Computed values

Crystal, Symmetry, Functional, Density [g/cm³]
Sc6FeAs2, P-62m, DFT (r2SCAN), 4.39